compound & space group & case & method & remark & result \\
\hline
HfTaS2Se2 & P-3m1 & Cl substituting for Se, 1 in 8 & r2SCAN+D3(BJ) & - & lattice parameter a 3.570 Å; unit-cell parameter c 12.18 Å; mean distance between the dopant and its 3 nearest neighbours 2.713 Å; ΔV/V (per-atom volumes) 1.010 % \\
Hg$_{5}$S$_{3}$Se$_{2}$(100) & No. 5 & 9.5 Å film & HSE & - & computed band gap 1.88 eV \\
Y$_{7}$Pd$_{2}$S$_{2}$ & - & slab model of the (010) surface, about 15 Å thick (on the ordered crystal's own axes), with La for the outermost Y & GGA-PBEsol & - & workfunction 3.38 eV \\
Sc$_{2}$S$_{3}$ & No. 70 & substitutional Pd impurity at the Sc site (site 1 of 2), 1 in 16 & GGA-PBEsol & - & net spin magnetisation per cell 1 Bohr magnetons; largest local spin magnetic moment μ$_{spin}$ 0.367 Bohr magnetons \\
Sr$_{6}$InAl(100) & No. 139 & 11.4 Å film & HSE & - & workfunction 2.70 eV \\
Sc$_{2}$PAs & No. 123 & substitutional Sn impurity at the As site, 1 in 8 & r2SCAN+rVV10 & - & substitution energy E$_{sub}$ 3.00 eV \\
Zr$_{4}$CuP & No. 124 & neutral Cu vacancy defect, 24-atom cell & r²SCAN & - & average outward breathing displacement of the defect's nearest neighbours 0.011 Å; largest host-atom relaxation distance 0.098 Å \\
Hf$_{3}$Si$_{2}$ & No. 127 & substitutional Mo impurity at the Si site, 1 in 12 & AM05 & - & density of states within about 0.4 eV of the Fermi energy 0.675 states/eV per atom \\
TaW$_{7}$ & No. 166 & neutral W vacancy defect (site 3 of 3), 32-atom cell, W-rich & HSE & doubtful: it includes the strain energy of another functional's geometry & formation energy 4.99 eV \\
Zr2ZnAl & I4/mmm & (100) surface, 8.6 Å film & HISS & - & workfunction 3.87 eV \\
TiMn2O6 & P-31m & neutral Mn vacancy, 27-atom cell & r²SCAN & not the ground state & average outward breathing displacement of the defect's nearest neighbours 0.131 Å; largest host-atom relaxation distance 0.133 Å \\
AcAt$_{3}$(0001) & No. 176 & 4.9 Å film & r²SCAN & - & EA 2.98 eV \\